| formula | system | method | remark | change in formation energy at -2% biaxial strain in the (001) plane (charge -1, Fermi level at the valence band top) [meV] |
|---|---|---|---|---|
| monoclinic ZrO2 | strontium-on-zirconium substitution next to a niobium-on-zirconium substitution (SrZr–NbZr), lowest-energy configuration for each charge state | DFT-HSE06 | it may have changed its form; not checked against measurements | 334 |